First-principles data

Crystal  System  Functional  Energy of substitution [eV]
α-Mg3Sb2  substitutional Li on the Mg site (7-fold site), 1/27 substitution  PBEsol  0.04